Computed values

DFT (r2SCAN) run on Co2Sb3 in R-3c, (11-20) slab, film 9.6 angstroms in thickness finished: surface energy σ = 1.05 J/m2
hybrid DFT (HSE06) run on Sc2Ni4Pt4ZnAu in Pmm2 finished: calculated band-gap energy = 0.00 eV
DFT (r2SCAN) run on SrIrZnO5 in C2/c, Cd substituting for Zn, 1 in 4 finished: unit cell dimension a = 6.623 Å, cell parameter along the b axis = 9.496 Å, lattice constant c = 7.307 Å, average distance from the impurity site to the 4 nearest atoms = 2.102 Å, relative change in volume per atom = 1.585 %
r2SCAN+D3(BJ)+SOC run on Ta3TeI7 in P6_3mc, nanosheet, 2L (remark: doubtful) finished: valence band maximum below the vacuum level = 5.31 eV
hybrid DFT (HSE06) run on TaNb2WS8 in Pmm2, sulfur-site antimony (SbS) (next to 1 Nb and 2 Ta), on 1 of 16 sublattice sites (remark: doubtful: it includes the strain energy of another functional's geometry) finished: energy of substitution = 2.31 eV
DFT (r2SCAN) run on AgCu2VSe4 in P-42m, neutral Ag-on-Cu antisite, 32-atom cell finished: mean radial shift ⟨Δr⟩ of the defect's first neighbours (negative if inward) = 0.166 Å, displacement d_max of the most displaced host atom = 0.191 Å
DFT (r2SCAN) run on Bi3ScO6 in R-3 finished: atomic volume = 16.0 A^3/atom
PET-OMat-S (machine-learned potential) run on PdAuO2 in P6_3/mmc, gold-site copper (CuAu), on 1 of 8 sublattice sites finished: energy of substitution = -0.52 eV
DFT (LDA) run on Fe2Al3Si in Fd-3m, silicon-site gallium (GaSi), on 1 of 4 sublattice sites (remark: doubtful: it includes the strain energy of another functional's geometry) finished: energy of substitution = 1.00 eV
BLYP run on Ga4NP2Sb in P3m1 finished: N(E) within ~0.2 eV of E_F = 0.115 states/eV per atom
r2SCAN+D3(BJ) run on CaThI6 in C2/m finished: atomic volume = 44.7 A^3/atom
DFT (r2SCAN) run on ordered Cd0.25Hg0.75Te in R3m, neutral tellurium vacancy defect (VTe) (site 3 of 4), supercell of 32 atoms finished: mean radial shift ⟨Δr⟩ of the defect's first neighbours (negative if inward) = -0.336 Å, displacement d_max of the most displaced host atom = 2.676 Å
rMS-RPBEl run on LaCo2SiP in I4mm, phosphorus-site selenium (SeP), on 1 of 5 sublattice sites (remark: doubtful: it includes the strain energy of another functional's geometry) finished: energy of substitution = 0.72 eV
DFT (LDA) run on Ta2CN in P-6m2, (11-20) slab, film 6.0 angstroms in thickness finished: work function φ = 4.24 eV
HSEsol run on Ta2NbCo9 in R-3m, (0001) slab, film 12.3 angstroms in thickness finished: magnetic moment per atom = 0.67 μ_B/atom
r2SCAN+SOC run on BaRuAs in P4/nmm finished: calculated band-gap energy = 0.00 eV